Simulation summary

According to r2SCAN meta-GGA, hcp Y in P6_3/mmc has a net magnetic moment μ of 0.69 μB/atom.
At the r2SCAN meta-GGA level, rhombohedral YOF in R-3m shows a net magnetic moment μ of 0.00 μB/atom.